GeSi₉ [R3m]
functional: DFT-r2SCAN
me*: 0.26 mₑ